* S replacing Si at the (113) twin boundary in C54-phase TiSi2, substitutional on the Si sublattice, 1.8 Å from the grain-boundary plane, coverage 1 atom per 0.72 nm², cell with a shortest and c longest: r2SCAN meta-GGA (remark: not checked against measurements) segregation energy from a substitutional site in bulk TiSi2 (negative if bound) -0.12 eV